| compound | system | theory | remark | ΔBE(Ti 2p3/2) vs. the substrate peak [eV] |
|---|---|---|---|---|
| TiN(111) with a complete O monolayer at the would-be N positions and 1/3 ML of H bound to O | surface Ti atom (bonded to 6 N; 3.6 Å below the surface's top heavy atom; one of 12 alike) | PBEsol ΔSCF on r²SCAN+rVV10 geometries | its lab check passed, but had no case like this; an idealized termination | -0.10 |